1. rhombohedral ordered In0.5Ga0.5Se [R3m]: r2SCAN+rVV10 with independent particles and HSE06's gap spread of the onset of absorption between polarisations 0.99 eV, electronic permittivity by independent particles 7.52, limiting solar efficiency of a film 500 nm thick 25.8 %, absorption coefficient at 589 nm 1.97 per μm